Simulation summary

formula & system & method & aluminum-27 nuclear quadrupole coupling eQV_zz/h [MHz] & N↑ − N↓ in the atom's Voronoi cell [electrons] \\
\hline
2H-aluminum nitride & Zn-on-Al substitution (Zn(Al)), charge 0, spin 1/2, about C3v symmetry, nucleus: Al with 4 N at 1.87 to 1.90 Å, 1.9 Å from the atom with the most spin, mean of 3 alike & PBEsol on HSE06 geometries & 4.31 & 0.000 \\